[r2SCAN on HSE06 geometries] cubic Y₂O₃ in Ia3̄, no. 206, Ca replacing Y next to Ca replacing Y (CaY–CaY), charge -1, spin 1/2, on the Y site with 6 O at a mean 2.28 Å and the Y site with 6 O at a mean 2.28 Å, about C1 symmetry, nucleus: Y with 6 O at 2.25 to 2.29 Å, 2.29 Å from the atom with the most spin (remark: this charge is never the stable one; the isotropic part lacks core polarization): isotropic ⁸⁹Y hyperfine coupling a = 7.68 MHz, axial ⁸⁹Y hyperfine coupling b (A∥ = a + 2b) = -0.15 MHz